Calculations on the gas-phase dissociation CF3CH=CHF⁺ → CF3CHCF + H⁺ (parent molecule: (E)-1,3,3,3-tetrafluoropropene) with ωB97M-V//ωB97X-D3(BJ) (remark: not checked against measurements) yield a dissociation energy at 0 K of 7.64 eV.

With RPBE//r²SCAN+rVV10, we obtain for the reaction H(g) + CH3* → CH2* + H2(g) (abstraction by a radical) at a surface Si atom at a step's edge on otherwise H-covered 4H-SiC(000-1) with bilayer steps (a neighbouring Si bears H, 2.62 nm² cell) (remark: not checked against measurements) an adsorption energy before reaction (negative if bound) of 0.09 eV, a reaction energy (from the separated reactants to the separated products) of -0.30 eV, a reaction energy (from the separated reactants to the adsorbed products, before desorption) of -0.29 eV and a desorption energy of the gaseous product of -0.01 eV.

With HSE06 ΔSCF on r²SCAN+rVV10 geometries, we obtain for an F atom (bonded to Si of the surface; one of 2 alike) of reacted F2 (split into 2 × F (on Si)) on NH2/H-terminated Si(100)-(2×1) (one of each per dimer, all NH2 on the same side of the dimer row) (coverage 0.85 per nm²) (remark: other products may be lower) a core-level F 1s binding energy (from the vacuum level of the adsorbate-free surface, calibrated to one measured line) of 689.84 eV.

Calculations on gaseous NiOF⁺ (quintet, cation of: fluorooxonickel) with r²SCAN-D4//ωB97X-D3(BJ) (remark: the singlet is spin-contaminated, so the true gap may differ much; a ground state's spin is unsure) yield an electronic energy of the singlet relative to the quintet of 0.29 eV.

Calculations on an O atom (bonded to 4 Zn; 2.92 Å from the defect) at an O vacancy holding one H (charge -1; as H on metal; the missing O was bonded to 4 Zn; nearest metals Zn at 1.4 Å, Zn at 1.6 Å, Zn at 1.8 Å, Zn at 2.2 Å and Zn at 3.6 Å) in Ga-Zn-O in the amorphous phase (Ga:Zn at. ratio 1:5) with LAK on r²SCAN geometries (remark: such values missed their lab check; a learned potential made the glass; metals trap two of the electrons, and in HSE06 such forms are almost never as stable as charge +1) yield a quadrupole coupling C_Q of ¹⁷O of -1.73 MHz.

Calculations on gaseous Ta(SiMe3)F4 (name: tetrafluoro(trimethylsilyl)tantalum) with binary-encounter-Bethe (BEB) theory on Hartree-Fock orbitals with an ωB97M-V threshold (remark: not checked against measurements; Hartree-Fock's electronic state may differ from DFT's) yield a total electron-impact ionization cross section at 70 eV of 17.7 Å², a total electron-impact ionization cross section at 100 eV of 18.0 Å², a total electron-impact ionization cross section at 200 eV of 15.2 Å², a total electron-impact ionization cross section at 500 eV of 9.41 Å² and a total electron-impact ionization cross section at 1000 eV of 5.84 Å².

With DD-r²SCAN, we obtain for a pair made of a vacant Si site and an interstitial F atom in zinc-blende Si0.5Ge0.5 (an ordered alloy, net spin 1 μB at charge 0 and 2 μB at charge -1) (remark: the same atoms are lower as another defect; the spin is unsure) a mass-weighted displacement ΔQ between the charge states (0/-1) of 2.39 amu^½ Å and a largest displacement of an atom between the charge states (0/-1) of 0.13 Å.

With PBE0-D3(BJ)//ωB97X-D3(BJ), we obtain for the gas-phase dissociative electron attachment e⁻ + GaF3(PMe3) → GaF3⁻ + PMe3 (remark: not checked against measurements) a thermochemical threshold energy at 0 K of -0.11 eV.